DFT results

According to PBEsol, Zn2Au2SrBa2As4 in C2/m, monoclinic has a mixing enthalpy with respect to P-3m1 Ba3Au2Zn2As4 and P-3m1 Sr3Au2Zn2As4 of 4.741 meV per atom.